DFT results

Ag2ZnSiTe4 (I-4), temperature: 600, bands: hse06, carriers: electrons, doping: 19 by strained cells' stresses (r2SCAN) -> longitudinal elastic modulus (AMSET input) 70 GPa
ZnSb2 (P21/c), temperature: 600, bands: hse06, carriers: electrons, doping: 19 by strained cells' stresses (r2SCAN) -> longitudinal elastic modulus (AMSET input) 77 GPa
trirutile zinc antimonate by strained cells' stresses (r2SCAN) -> longitudinal elastic modulus (AMSET input) 325 GPa
barium polonide (BaPo) (P63/mmc), temperature: 900, bands: hse06, carriers: electrons, doping: 19 by strained cells' stresses (r2SCAN+rVV10) -> longitudinal elastic modulus (AMSET input) 50 GPa
CuPt-type In0.5Ga0.5P by strained cells' stresses (r2SCAN) -> longitudinal elastic modulus (AMSET input) 133 GPa
ordered HgAs1.5P0.5 (C2) by strained cells' stresses (r2SCAN) -> longitudinal elastic modulus (AMSET input) 57 GPa
ordered Cd0.5Zn0.5Te (R3m), temperature: 600, bands: hse06, carriers: holes, doping: 19 by strained cells' stresses (r2SCAN) -> longitudinal elastic modulus (AMSET input) 68 GPa
Ag2GeTe2Se (Cmc21), temperature: 600, bands: hse06, carriers: holes, doping: 19 by strained cells' stresses (r2SCAN+rVV10) -> longitudinal elastic modulus (AMSET input) 65 GPa
BaAgScTe3 (Pnma), temperature: 600, bands: hse06, carriers: electrons, doping: 19 by strained cells' stresses (r2SCAN) -> longitudinal elastic modulus (AMSET input) 62 GPa
NaAlSn4Ge (P1), temperature: 900, bands: hse06, carriers: holes, doping: 19 by strained cells' stresses (r2SCAN+rVV10) -> longitudinal elastic modulus (AMSET input) 78 GPa
Cu2ZnSiTeS3 (Cm) by strained cells' stresses (r2SCAN) -> longitudinal elastic modulus (AMSET input) 122 GPa
ScSeS (P-1) by strained cells' stresses (r2SCAN) -> longitudinal elastic modulus (AMSET input) 100 GPa
LaAsS (Pnma), temperature: 900, bands: hse06, carriers: electrons, doping: 19 by strained cells' stresses (r2SCAN) -> longitudinal elastic modulus (AMSET input) 130 GPa
CuZnAuSiTe4 (I-4), temperature: 600, bands: hse06, carriers: electrons, doping: 19 by strained cells' stresses (r2SCAN+rVV10) -> longitudinal elastic modulus (AMSET input) 90 GPa
BeSnSb2 (I-42d) by strained cells' stresses (r2SCAN+rVV10) -> longitudinal elastic modulus (AMSET input) 100 GPa
indium(II) selenide (InSe) (Pnnm), temperature: 600, bands: hse06, carriers: electrons, doping: 19 by strained cells' stresses (r2SCAN+rVV10) -> longitudinal elastic modulus (AMSET input) 59 GPa